First-principles data

Q: What does hybrid DFT (HSE06) give for V_N near the interfaces of SiO2 on polar-terminated Al0.25Ga0.75N (3.9 Å into the Al0.25Ga0.75N from interface 1, the metal face, (0001), of Al0.25Ga0.75N against SiO2, total charge +1, reaction: the N vacancy + H2 → 2 H on its cations) (remark: one path at one site in one model; the H2 is bound to the site; an end point may not be fully relaxed; the path dips below its end; not checked against measurements)?
A: The reaction energy (final less initial state) is -1.63 eV.